formula & space group & theory & DOS at the Fermi level [per eV per atom] \\
\hline
calcium molybdenum telluride CaMo$_{6}$Te$_{6}$ & #174 & r2SCAN+rVV10 & 0.15 \\
barium indium germanide Ba$_{2}$In$_{2}$Ge & #12 & r2SCAN & 0.42 \\
Ni-Cu-Zn compound Ni$_{5}$CuZn$_{6}$ & #65 & r2SCAN & 0.47 \\
LaNiSn & Pnma & r2SCAN & 0.68 \\
strontium yttrium antimonide SrYSb & #139 & r2SCAN+rVV10 & 0.59 \\
iron cobalt arsenide Fe$_{3}$CoAs$_{8}$ & #10 & r2SCAN & 0.12 \\
lead telluride Pb$_{8}$Te & #139 & r2SCAN & 0.53 \\
BaEuMgTe3 & Cmcm & r2SCAN+rVV10 & 0.050 \\